## polar Pca2₁ orthorhombic HfO2, (101) film, -2% biaxial strain, homogeneous switching with exchange of the polar and spacer layers
r2SCAN+rVV10 results
volume per cation at the transition state: 33.82 Å^3
theoretical bandgap energy (at the transition state): 5.21 eV

## polar orthorhombic (Pca21) ZrO2 with Gd on 3.12% of the cation sites, Sc on 3.12% of the cation sites and compensating vacancies on 1.56% of the O sites, stress-free, one quasi-random Zr30GdScO63 cell, uniform polarization reversal with oxygen crossing the cation planes, through Pbcm
r2SCAN+rVV10 results
remark: 4f levels left out
volume per cation at the transition state: 33.40 Å^3
theoretical bandgap energy (at the transition state): 3.69 eV

## wurtzite-structure GaN alloyed with Sc at 25% cation-site occupancy, Sc atoms filling entire columns along c, zero stress, Ga36Sc12N48 supercell, homogeneous polarization switching via the layered hexagonal phase
r2SCAN+rVV10 results
volume per cation at the transition state: 23.05 Å^3
c/a ratio at the transition state: 1.336
theoretical bandgap energy (at the transition state): 1.93 eV

## polar Pca2₁ phase of Hf0.5Zr0.5O2 with 6.25 cat.% Al and 6.25 cat.% Ta, fully relaxed at zero stress, one Hf14Zr14Al2Ta2O64 special quasirandom structure, uniform switching path that exchanges the polar and spacer layers
r2SCAN+rVV10 results
remark: another path to the same state is lower
volume per cation at the transition state: 34.93 Å^3
theoretical bandgap energy (at the transition state): 4.48 eV

## wz-GaN:Mg,Si with 25% Mg and 25% Si as percentages of all cation sites, zero stress, one Ga24Mg12Si12N48 SQS supercell, coherent switching path through the planar layered-hexagonal structure
r2SCAN+rVV10 results
volume per cation at the transition state: 21.09 Å^3
c/a ratio at the transition state: 1.343
theoretical bandgap energy (at the transition state): 1.99 eV

## wurtzite-type Zn0.67Mg0.33O containing Ti at 2.08% of cation sites and charge-balancing cation vacancies at 2.08% of cation sites, zero stress, single Zn30Mg16TiO48 SQS, lowest-energy unconstrained switching path found, 48 f.u. reversed
r2SCAN+rVV10 results
volume per cation at the transition state: 22.67 Å^3
c/a ratio at the transition state: 1.362
theoretical bandgap energy (at the transition state): 2.04 eV

## rock salt Ga0.75Sc0.25N with compensating vacancies on 2.08% of the cation sites and compensating vacancies on 2.08% of the N sites, cell and ions relaxed to zero stress, single Ga35Sc12N47 SQS cell
r2SCAN+rVV10 results
cell volume divided by the number of cation sites: 19.84 Å^3

## magnesium-doped ZrO2 in the polar Pca2_1 phase, Mg on 3.12% of cation sites with compensating V_O on 1.56% of O sites, zero stress, single Zr31MgO63 SQS, homogeneous polarization switching via Pbcm, O ions crossing the cation planes
r2SCAN+rVV10 results
volume per cation at the transition state: 33.15 Å^3
theoretical bandgap energy (at the transition state): 3.79 eV

## monoclinic P21/c Hf0.5Zr0.5O2 with 3.12% cation-site Be doping and 1.56% of O sites vacant for charge compensation, Zr16Hf15BeO63 SQS supercell, one configuration, matched to the polar phase's (111) plane at 0% biaxial strain, own lowest-energy orientation
r2SCAN+rVV10 results
remark: the monoclinic phase is strongly distorted
cell volume divided by the number of cation sites: 35.12 Å^3
mean of the two in-plane normal stresses (positive in tension): 3.6 GPa

## polar orthorhombic (Pca21) HfO2 with Te on 12.5% of the cation sites, stress-free, one quasi-random Hf28Te4O64 cell
r2SCAN+rVV10 results
cell volume divided by the number of cation sites: 33.78 Å^3
d_polar, anion average, referenced to fluorite sites: 0.265 Å

## ZrO2, tetragonal, S.G. P42/nmc, cation sites 3.12% Zn and 3.12% W, cell and ions relaxed to zero stress, single Zr30ZnWO64 SQS cell
r2SCAN+rVV10 results
cell volume divided by the number of cation sites: 33.72 Å^3

## yttrium-doped HfO2 in the polar Pca2_1 phase, Y on 6.25% of cation sites with compensating V_O on 1.56% of O sites, (001) film, -1% epitaxial strain, one Hf30Y2O63 SQS supercell
r2SCAN+rVV10 results
cell volume divided by the number of cation sites: 33.03 Å^3
d_polar, anion average, referenced to fluorite sites: 0.278 Å
mean of the two in-plane normal stresses (positive in tension): -4.8 GPa

## zinc blende GaN with Dy on 25% of the cation sites, stress-free, one quasi-random Ga36Dy12N48 cell
r2SCAN+rVV10 results
cell volume divided by the number of cation sites: 25.55 Å^3

## antipolar Pbca phase of HfO2 with 3.12% cation-site Ta and 1.56% anion-site N substitution, cell and ions relaxed to zero stress, single Hf31TaO63N SQS cell
r2SCAN+rVV10 results
cell volume divided by the number of cation sites: 32.82 Å^3

## wurtzite GaN with Ca on 4.17% of the cation sites and Ta on 2.08% of the cation sites, stress-free, one quasi-random Ga45Ca2TaN48 cell, uniform polarization reversal through the layered hexagonal structure
r2SCAN+rVV10 results
volume per cation at the transition state: 22.60 Å^3
c/a ratio at the transition state: 1.403
theoretical bandgap energy (at the transition state): 1.79 eV

## wz-GaN:Zn,Nb with 16.7% Zn and 8.33% Nb as percentages of all cation sites, zero stress, one Ga36Zn8Nb4N48 SQS supercell, coherent switching path through the planar layered-hexagonal structure
r2SCAN+rVV10 results
volume per cation at the transition state: 22.64 Å^3
c/a ratio at the transition state: 1.398
theoretical bandgap energy (at the transition state): 1.20 eV

## wurtzite GaN with Sc on 8.33% of the cation sites, (0001) film at -3% biaxial strain, one quasi-random Ga44Sc4N48 cell
r2SCAN+rVV10 results
cell volume divided by the number of cation sites: 22.12 Å^3
c/a lattice parameter ratio: 1.699
mean wurtzite internal parameter u: 0.3694
mean of the two in-plane normal stresses (positive in tension): -13.7 GPa

## beryllium-doped HfO2 in the polar Pca2_1 phase, Be on 9.38% of cation sites with compensating V_O on 4.69% of O sites, zero stress, single Hf29Be3O61 SQS, lowest-energy unconstrained switching path found, 32 f.u. reversed
r2SCAN+rVV10 results
remark: the polar phase is strongly distorted; a more distorted form of the stress-free polar phase is lower
volume per cation at the transition state: 32.95 Å^3
theoretical bandgap energy (at the transition state): 4.06 eV

## antipolar orthorhombic Pbca Hf0.5Zr0.5O2 with a magnesium cation fraction of 3.12% and a compensating oxygen-vacancy concentration of 1.56% of O sites, Zr16Hf15MgO63 SQS supercell, one configuration, matched to the polar phase's (111) plane at +3% biaxial strain, own lowest-energy orientation
r2SCAN+rVV10 results
cell volume divided by the number of cation sites: 34.60 Å^3
mean of the two in-plane normal stresses (positive in tension): 11.0 GPa

## Pca2₁ HfO2 with 12.5% Ta on cation sites and 6.25% N on anion sites, fully relaxed at zero stress, one Hf28Ta4O60N4 special quasirandom structure, uniform switching path that exchanges the polar and spacer layers
r2SCAN+rVV10 results
volume per cation at the transition state: 34.85 Å^3
theoretical bandgap energy (at the transition state): 3.60 eV

## layered hexagonal phase of AlN with a lutetium cation fraction of 16.7%, constrained to stay flat, -1% biaxial strain relative to the wurtzite phase's (0001) plane, one Al40Lu8N48 SQS cell
r2SCAN+rVV10 results
cell volume divided by the number of cation sites: 20.20 Å^3
c/a lattice parameter ratio: 1.458
mean of the two in-plane normal stresses (positive in tension): -34.8 GPa

## polar orthorhombic (Pca21) ZrO2 with Ti on 6.25% of the cation sites, (111) film at -3% biaxial strain, one quasi-random Zr30Ti2O64 cell, uniform polarization reversal through the tetragonal structure
r2SCAN+rVV10 results
volume per cation at the transition state: 33.04 Å^3
theoretical bandgap energy (at the transition state): 3.36 eV

## antimony-doped Hf0.5Zr0.5O2 in the polar Pca2_1 phase, Sb on 18.8% of cation sites with compensating V_O on 4.69% of O sites, zero stress, single Hf13Zr13Sb6O61 SQS, lowest-energy unconstrained switching path found, 32 f.u. reversed
r2SCAN+rVV10 results
volume per cation at the transition state: 34.24 Å^3
theoretical bandgap energy (at the transition state): 2.75 eV

## antipolar orthorhombic (Pbca) Hf0.5Zr0.5O2 with Ce on 3.12% of the cation sites, stress-free, one quasi-random Zr16Hf15CeO64 cell
r2SCAN+rVV10 results
cell volume divided by the number of cation sites: 33.51 Å^3

## rock salt Al0.67Sc0.33N with P on 8.33% of the anion sites, cell and ions relaxed to zero stress, single Al32Sc16P4N44 SQS cell
r2SCAN+rVV10 results
cell volume divided by the number of cation sites: 20.13 Å^3

## wz-AlN:Ca,Hf with 4.17% Ca and 4.17% Hf as percentages of all cation sites, cell and ions relaxed to zero stress, single Al44Ca2Hf2N48 SQS cell
r2SCAN+rVV10 results
cell volume divided by the number of cation sites: 21.56 Å^3
c/a lattice parameter ratio: 1.587
mean wurtzite internal parameter u: 0.3841

## layered hexagonal phase of Al0.67Sc0.33N with an yttrium cation fraction of 2.08%, constrained to stay flat, cell and ions relaxed to zero stress, single Al31Sc16YN48 SQS cell
r2SCAN+rVV10 results
cell volume divided by the number of cation sites: 22.09 Å^3
c/a lattice parameter ratio: 1.247

## calcium-doped Hf0.5Zr0.5O2 in the polar Pca2_1 phase, Ca on 3.12% of cation sites with compensating V_O on 1.56% of O sites, (001) film, -2% biaxial strain, one Zr16Hf15CaO63 SQS, lowest-barrier unconstrained switching path found, 32 f.u.
r2SCAN+rVV10 results
volume per cation at the transition state: 32.96 Å^3
theoretical bandgap energy (at the transition state): 4.17 eV

## magnesium-doped HfO2 in the polar Pca2_1 phase, Mg on 3.12% of cation sites with compensating V_O on 1.56% of O sites, (111)-oriented film at 0% epitaxial strain, biaxial, one Hf31MgO63 special quasirandom structure, uniform switching through the Pbcm phase, oxygen ions passing through the cation planes
r2SCAN+rVV10 results
volume per cation at the transition state: 32.59 Å^3
theoretical bandgap energy (at the transition state): 3.99 eV

## gadolinium-doped tetragonal Hf0.5Zr0.5O2 (space group P42/nmc) with Gd on 6.25% of its cation sites and compensating vacancies on 1.56% of its O sites, Hf15Zr15Gd2O63 SQS supercell, one configuration, matched to the polar phase's (001) plane at -3% biaxial strain, own lowest-energy orientation
r2SCAN+rVV10 results
cell volume divided by the number of cation sites: 32.77 Å^3
mean of the two in-plane normal stresses (positive in tension): -9.7 GPa

## antipolar orthorhombic Pbca Hf0.5Zr0.5O2 with a lanthanum cation fraction of 6.25% and a compensating oxygen-vacancy concentration of 1.56% of O sites, Hf15Zr15La2O63 SQS supercell, one configuration, matched to the polar phase's (001) plane at 0% biaxial strain, own lowest-energy orientation
r2SCAN+rVV10 results
cell volume divided by the number of cation sites: 34.09 Å^3
mean of the two in-plane normal stresses (positive in tension): 1.6 GPa

## rock-salt GaN co-doped with 25 at.% Zn and 25 at.% Hf (cation basis), cell and ions relaxed to zero stress, single Ga24Zn12Hf12N48 SQS cell
r2SCAN+rVV10 results
cell volume divided by the number of cation sites: 20.57 Å^3